Computed values

Formula  Space group  Functional  Result
rhombohedral Cs$_{4}$CuKSb$_{2}$  R-3m  r2SCAN+rVV10  ⟨q$_{Bader}$⟩(Cs) 0.64 e; ⟨q$_{Bader}$⟩(K) 0.77 e; ⟨q$_{Bader}$⟩(Cu) -0.34 e; ⟨q$_{Bader}$⟩(Sb) -1.50 e
CaIr3Sn2  P6/mmm  r2SCAN meta-GGA  ⟨q$_{Bader}$⟩(Ca) 1.48 e; ⟨q$_{Bader}$⟩(Ir) -0.93 e; ⟨q$_{Bader}$⟩(Sn) 0.65 e
rhombohedral Ir$_{2}$Ta$_{3}$Ti$_{3}$  R32  r2SCAN meta-GGA  ⟨q$_{Bader}$⟩(Ti) 1.20 e; ⟨q$_{Bader}$⟩(Ta) 0.50 e; ⟨q$_{Bader}$⟩(Ir) -2.54 e
monoclinic CuF$_{6}$NiPb  C2/c  r2SCAN+U  ⟨q$_{Bader}$⟩(Pb) 1.67 e; ⟨q$_{Bader}$⟩(Cu) 1.45 e; ⟨q$_{Bader}$⟩(Ni) 1.49 e; ⟨q$_{Bader}$⟩(F) -0.77 e
Ti3Fe3N  Fd-3m  r2SCAN meta-GGA  ⟨q$_{Bader}$⟩(Ti) 1.38 e; ⟨q$_{Bader}$⟩(Fe) -0.75 e; ⟨q$_{Bader}$⟩(N) -1.89 e
FrCr5Te8  C2/m  r2SCAN+rVV10  ⟨q$_{Bader}$⟩(Fr) 0.78 e; ⟨q$_{Bader}$⟩(Cr) 1.00 e; ⟨q$_{Bader}$⟩(Te) -0.72 e
tetragonal AuFe$_{4}$  I4/m  r2SCAN meta-GGA  ⟨q$_{Bader}$⟩(Fe) 0.24 e; ⟨q$_{Bader}$⟩(Au) -0.97 e
tetragonal Ba$_{3}$O$_{24}$Sr$_{5}$Ti$_{8}$  P4/mmm  r2SCAN meta-GGA  ⟨q$_{Bader}$⟩(Ba) 1.56 e; ⟨q$_{Bader}$⟩(Sr) 1.64 e; ⟨q$_{Bader}$⟩(Ti) 2.33 e; ⟨q$_{Bader}$⟩(O) -1.31 e